Calculated properties

Calculations on an O atom (bonded to 1 Ga and 3 Zn; 2.89 Å from the defect) at interstitial H (charge -1; as a hydroxyl; nearest metals Ga at 2.4 Å, Ga at 2.6 Å, Zn at 2.6 Å, Zn at 2.8 Å and Zn at 3.0 Å) in amorphous Ga-Zn oxide (Ga:Zn = 1:2) with DFT (r2SCAN) (remark: such values missed their lab check; a learned potential made the glass; metals trap two of the electrons, and in HSE06 such forms are almost never as stable as charge +1) yield a ¹⁷O C_Q of 1.53 MHz and a η$_Q$ of 0.63. With DFT (r2SCAN), we obtain for an O atom (bonded to 2 In and 2 Zn; 2.83 Å from the defect) at an O vacancy (charge 0; the missing O was bonded to 2 In and 2 Zn; nearest metals In at 1.5 Å, In at 2.0 Å, Zn at 2.5 Å, Zn at 2.9 Å and Zn at 3.0 Å) in amorphous In-Zn oxide (In:Zn = 1:3) (remark: such values missed their lab check; a learned potential made the glass; includes a lasting rearrangement of the glass) a ¹⁷O C_Q of -3.25 MHz and a η$_Q$ of 0.69.